AlY4Sb (space group F-43m, No. 216) by r²SCAN → modulus of the antimony nuclear quadrupole coupling e²Qq/h 182 MHz, position of the highest-frequency peak in the antimony NQR spectrum 54.5 MHz